RPBE run on O solute at the (10-13)[1-210] STGB in hcp Ru, solute coverage 1.5 atoms/nm² (remark: the same calculation in r2SCAN missed its lab check) finished: strongest-binding-site segregation energy, relative to the most stable site in bulk Ru (negative if bound) = -0.97 eV